Computed values

formula; space group; functional; remark; ΔH_f [eV/atom]
HfLa₂O₆Sr; R-3, no. 148; DFT (PBEsol); -; -3.42
ReS₃Se₃Ti₂; Cm, no. 8; hybrid DFT (HSE06); doubtful: it includes the strain energy of another functional's geometry; -0.99
Nb₄O₇S; R3, no. 146; DFT (r2SCAN); -; -2.40
niobium diselenide; Pa-3, no. 205; DFT (LDA); -; -0.46
Al₃Co₂Ir₂Pt; Pmm2, no. 25; DFT (LDA); doubtful: it includes the strain energy of another functional's geometry; -0.49
GaO₃Si; P-31m, no. 162; DFT (r2SCAN); -; -2.49
AgNiSn₆; P3, no. 143; DFT (r2SCAN); -; 0.11
Ag₂BiI₆In; R3, no. 146; DFT (r2SCAN); -; -0.55